Simulation summary

We ran r2SCAN meta-GGA on Zn diffusion via vacancies in tungsten monocarbide in #187 (C sublattice, paired with V_C, rich limits at the elemental references or the onset of spontaneous vacancy formation, other compounds not considered) (remark: this method missed its lab check; diffusion in real samples may be far faster) and found that its Q with thermal equilibrium vacancies (W-rich limit) is 4.86 eV and its Q with thermal equilibrium vacancies (C-rich limit) is 5.32 eV. When the Ag_Zn-Li_Zn complex in wurtzite zinc monoxide in #186 (charge -1, spin 1/2, about Cs symmetry, nucleus: O with 3 Zn at 1.93 to 1.97 Å and 1 Ag at 2.09 Å, 2.09 Å from the atom with the most spin) is calculated with r2SCAN on HSE06 geometries, the ¹⁷O quadrupolar coupling constant CQ is -1.13 MHz and the Voronoi spin population of the atom is 0.111 electrons. We ran LAK on substitutional Hf on the Mo site in the Mo(110)/amorphous Al₂O₃/Mo(110) stack with 6.2 extra O atoms per nm² (outermost electrode layer at interface 1, site coordinated by 6 Mo + 3 O, 8.9×10¹³ cm⁻²) (remark: one site in one model) and found that its net Bader charge of the Hf atom is 1.93 e. We ran PBEsol ΔSCF on HSE06 geometries on a Si atom (bonded to 3 N at 1.77 to 1.85 Å; 0.0 Å from the defect's centre; 5.2 Å into the amorphous Si3N4 from the interface at the N face (000-1) of GaN) at a Si dangling bond (backed by three N) (charge -1; 5.2 Å into the amorphous Si3N4 from the interface at the N face (000-1) of GaN) in a stack of Si₃N₄/GaN structure with polar interfaces (remark: atoms' shifts narrowly missed their lab check; one small model of the interface; the frozen core made Si's shifts 12% too large in test molecules) and found that its core-level shift (CLS) of Si 2p from its mean binding energy inside the pristine (defect-free) amorphous Si₃N₄ is -2.28 eV, its initial-state component of the Si 2p binding-energy shift, referenced to the average peak position inside the pristine a-Si₃N₄ is -1.96 eV and its final-state contribution to the Si 2p core-level shift relative to the mean line inside defect-free amorphous Si₃N₄ is -0.32 eV. We ran RPBE//rev-vdW-DF2 on *CH₂OH → *CH₂ + *OH on the Al-terminated (100) facet of NiAl (remark: not checked against measurements) and found that its reaction energy with each species adsorbed separately is -1.84 eV. When Mg diffusion along the coincident-site Cu(111)/TaN(0001) heterointerface (Ta-terminated, WC-type TaN) (4:3 heterointerface supercell, azimuthal angle 30°, misfit strain of -0.6% and -0.6% accommodated in TaN) is calculated with RPBE (remark: the same calculation in r2SCAN missed its lab check; an idealized interface), the diffusion barrier of the Mg_CuV_Cu pair along [-101] is 0.85 eV and the diffusion barrier of the Mg_CuV_Cu pair along [1-21] is 0.85 eV. We ran PBEsol ΔSCF on r2SCAN+rVV10 geometries on a C atom (bonded to 3 H and C; one of 2 alike) of intact adsorbed iPrOH on clean (0001) surface of cobalt (at a coverage of 1.19/nm²) (remark: not checked against measurements; the hole is probably overscreened in this small cell) and found that its core-level C 1s binding-energy shift (relative to C bonded to 3 H and C in gaseous iPrOH, a mean over 2 such atoms, after adding the adsorbate-free surface's work function) is -0.84 eV. When the recoil ejection of Pt from the surface of bare Pt(100) (kick along the outward normal to the Pt atom, which has 8 Pt-Pt bonds to the surface and is outermost, 1.23 nm² cell at 0 K, one trajectory after a recoil of 7.418 eV) is calculated with r2SCAN molecular dynamics, the perpendicular kinetic energy E⊥ of Pt at 21.64 fs is 6.73 eV, the perpendicular kinetic energy E⊥ of Pt at 39.55 fs is 5.84 eV, the perpendicular kinetic energy E⊥ of Pt at 63.12 fs is 4.55 eV, the perpendicular kinetic energy E⊥ of Pt at 85.58 fs is 3.37 eV, the perpendicular kinetic energy E⊥ of Pt at 118.26 fs is 2.05 eV and the perpendicular kinetic energy E⊥ of Pt at 160.26 fs is 1.13 eV.